Compound & System & Method & Remark & log10 of the equilibrium site occupancy (fraction of sites) by the intact molecule at 250 °C, neglecting reactions \\
\hline
amorphous SiO2 surface bearing 4.1 OH groups per nm² & tetrakis(ethylmethylamido)hafnium adsorbed on a full inhibitor layer of bis(dimethylamino)dimethylsilane (bound by SiMe2(NMe2)2 + H* → SiC4H12N* + C2H7N; 2.1 per nm²), 1.45 nm² cell, gas at 10 Pa & transition-state theory on optB88-vdW//r2SCAN+rVV10 & not checked against measurements; one patch of a glass that a learned potential made; the slab has a lower form; with estimated vibrations & -6.6 \\